F-adsorbed Cu(111) (θ = 27.3 F/nm², initially adsorbate-free surface), 0.66 nm² cell | r2SCAN+rVV10 (remark: a rebuilt layer, which a real surface needn't reach; from a provisional projection) | mean ICOHP of the intact back bonds to Cu before the modification (surface Cu bonded to 1 F of the added atoms): -0.84 eV | mean ICOHP of the intact back bonds to Cu after the modification (surface Cu bonded to 1 F of the added atoms): -0.76 eV